First-principles data

Formula; Space group; System; Theory; Remark; Result
MgSn; P4/mmm; (112) surface; DFT (r2SCAN); -; work function Φ 3.9 eV
sodium sulfite (Na2SO3); P-3, #147; (0001)-oriented surface; DFT (r2SCAN); may be polar; surface formation energy 0.8 J/m²